First-principles data

## indium gallium telluride InGaTe2 (P-3m1, #164), two-dimensional crystal, 2 layers
MS-B86bl results
computed direct gap Eg,dir: 1.133 eV

## Ba2Ca2As2O (I4/mmm, #139), neutral calcium vacancy defect (Vac(Ca)), 35-atom cell, from the pure elements
SevenNet-l3i5+D3(BJ) (machine-learned potential) results
defect formation enthalpy ΔHf: 3.0 eV

## Hf2Zr4FeSn2 (Amm2)
PET-OMat-S (machine-learned potential) results
average volume per atom: 21 Å³/atom

## calcium chromium boride CaCr2B6 (Immm, #71)
r2SCAN+rVV10 results
average volume per atom: 9 Å³/atom

## rubidium sodium thorium oxide Rb2Na2ThO4 (C2/m, #12), barium on the sodium site (Ba(Na)), 1 in 6
DFT-PBEsol results
computed largest energy gap near the Fermi level: 1.447 eV
computed energy of the lowest unoccupied state relative to the highest occupied state: 0.000 eV

## La3Cu2Sn2 intermetallic (Immm, #71), (100)-oriented surface, 4.4 Å film
DFT-HSE06 results
vacuum work function: 2.8 eV

## magnesium vanadium nitride MgVN2 (R-3m, #166), (11-20)-oriented surface, 4.3 Å film
PBEsol+DMFT results
computed band-gap energy: 0.0 eV

## AlB3As4 (R3m), (11-20) surface, 7.0 Å film
r2SCAN+SOC results
computed direct gap Eg,dir: 1.200 eV